Zr_Pt in L1₂-ordered Pt3Ag (1 in every 24 substituted) was studied in DFT-r2SCAN, where its mean density of states in a window of roughly ±0.4 eV centred on EF equals 0.729 states/eV per atom.